DFT results

rSCAN predicts that Nb2PtCo3 (R-3m) (+2% uniaxial strain along [1-100]) has a calculated band-gap energy of 0.00 eV.
MACE-MPA-0 (machine-learned potential) predicts that Ti2Pt2InSb (I-42d) has a volume of 20.1 Å³ per atom.